Computed values

gaseous La(OMe)3, name: trimethoxolanthanum
functional: ωB97M-V//ωB97X-D3(BJ)
cation relaxation energy (E_relaxed − E_neutral geometry): -0.94 eV
E(anion//anion) − E(anion//neutral): -0.04 eV

GaN:Be,O (rock salt, Be cation fraction 8.33%, O anion fraction 8.33%), zero external stress, random alloy modelled by one Ga44Be4N44O4 SQS
functional: LDA
remark: not checked against measurements
unit-cell edge length a: 4.173 angstrom

gaseous Al(NH3), name: amminealuminium
functional: PBE0-D3(BJ)//ωB97X-D3(BJ)
remark: not checked against measurements
anion VDE (anion is a weakly bound complex of fragments): 0.66 eV

dissociation of adsorbed CH2N into HCN* and H* on Al-terminated RuAl(100)
functional: harmonic transition-state theory on RPBE//rev-vdW-DF2
log₁₀ of the forward rate constant k_f (s⁻¹) at 200 °C: -7.2
log₁₀ of the forward rate constant k_f (s⁻¹) at 300 °C: -3.7
log₁₀ of the forward rate constant k_f (s⁻¹) at 400 °C: -1.2
log10 k_b (s⁻¹ per site, unit coverages) at 300 °C: 1.7